{"compound": "PdTa12Mo11O48", "space_group": "Fmm2", "method": "r2SCAN+U", "formation energy per atom [eV/atom]": -2.6}
{"compound": "InWO₄F", "space_group": "C2/c", "method": "DFT (r2SCAN)", "formation energy per atom [eV/atom]": -2.3}
{"compound": "Ba₂PF", "space_group": "R3̄m", "method": "r2SCAN+rVV10", "formation energy per atom [eV/atom]": -2.3}
{"compound": "Nb₂AuC", "space_group": "R3̄m", "method": "DFT (r2SCAN)", "formation energy per atom [eV/atom]": -0.5}